Simulation summary

Within harmonic transition-state theory on RPBE//rev-vdW-DF2, the reaction CH3CH(CH3)OH* → CH3CH(CH2)OH* + H* on Ru(0001) precovered with 1.3 dmpd per nm² (1.59 nm² cell, dmpd: 2,4-dimethylpentadienyl) (remark: any barrier to entering the layer is left out; may be too fast, as any rise to the separated fragments isn't counted) is found to have a log10(reaction probability per collision from the gas) at 300 °C, site blocking by the layer ignored of -14.6.
Within harmonic transition-state theory on RPBE//rev-vdW-DF2, the reaction CH3CH2I* → C2H5* + I* on Rh(111) precovered with 1.9 (EtCp) per nm² (1.57 nm² cell) (remark: any barrier to entering the layer is left out) is found to have a log10(reaction probability per collision from the gas) at 300 °C, site blocking by the layer ignored of -5.2.
the reaction MoCp(CO)2(NO)* → Mo(CO)2(NO)* + (Cp)* on Mo(110) precovered with 11.4 O per nm² (1.75 nm² cell) was studied in harmonic transition-state theory on rev-vdW-DF2 (remark: this method missed its lab check on clean surfaces' barriers; the layer has a lower arrangement that the search missed; the layer rearranges into a higher form than its reference, and a lower one may exist; may be too fast, as any rise to the separated fragments isn't counted), where its log10(reaction probability per collision from the gas) at 300 °C, site blocking by the layer ignored equals -10.6.
the reaction Ir(EtCp)(CO)2* → Ir(EtCp)(CO)* + CO* on Ir(111) precovered with 5.6 CO per nm² (in-plane cell area 1.61 nm²) was studied in harmonic transition-state theory on rev-vdW-DF2 (remark: this method missed its lab check on clean surfaces' barriers; any barrier to entering the layer is left out; may be too fast, as any rise to the separated fragments isn't counted), where its log10(reaction probability per collision from the gas) at 300 °C, site blocking by the layer ignored equals 0.0.